Sr3Fe2SnO9 (P-3) by HISS -> maximum local spin moment 3.767 μB
YAlO3 (Pnma), Sn dopant on an Y site, 1 out of 8 by DFT (r2SCAN) -> substitution energy 7.60 eV
Cu2Sb-type MnAlGe (P4/nmm), Li substituting for Al, 1 in 8 by PBEsol+DMFT -> largest paramagnetic-state d-shell local moment at long times 2.185 μB, maximum short-time (τ = 0) d-shell moment 2.729 μB
Pd8InSn2 (Immm), neutral Pd monovacancy (next to 1 In, 7 Pd and 3 Sn), 33-site supercell, all Δμ = 0 relative to the elemental phases by SevenNet-l3i5 (machine-learned potential) -> E_f 0.95 eV
greenockite (CdS), W dopant on a Cd site, 1 out of 18 by DFT (r2SCAN) (remark: doubtful) -> substitution energy 4.27 eV
Cs2PtHgBr6 (I4/mmm), (100) surface, 7.8 Å film by HSE12 -> theoretical electronic band gap 3.13 eV
Co2AuSn4 (R-3m) by MACE-MPA-0 (machine-learned potential) -> V/N 19.8 Å³/atom
ordered Ta1.5Nb0.5CN(11-20) surface (P-6m2), film 6.0 angstroms in thickness by r²SCAN+SOC -> DOS within ~0.2 eV of EF 0.560 states/eV per atom
BaSr2Cu, (11-20) thin film, thickness ≈ 9 Å, indices referred to the ordered cell by hybrid DFT (HSE06) (remark: doubtful: this k-mesh is coarse for a metal) -> work function φ 2.41 eV
RhAg2F8(001) surface (C2/m), film 8.7 angstroms in thickness by DFT-PBEsol -> DOS within ~0.2 eV of EF 0.742 states/eV per atom, spin polarization around the Fermi energy -46.82 %, maximum local spin moment 0.741 μB
BaSrGa4O8 (Imm2) by DFT (r2SCAN) -> cell parameter a 8.446 Å, cell length b 9.282 Å, c lattice constant 5.238 Å
delafossite YCuO2 (R-3m), Nb dopant on a Cu site, doped with 14.3% niobium by GW (G0W0@r²SCAN) (remark: doubtful: the cells may differ in a second way, such as a distortion that only some of them made, so their differences needn't come from the stated change) -> theoretical widest band gap in the vicinity of the Fermi level 1.065 eV, theoretical E_LUMO − E_HOMO 1.065 eV [measured: undoped YCuO2 (phase not stated): optical gap 3.5 eV]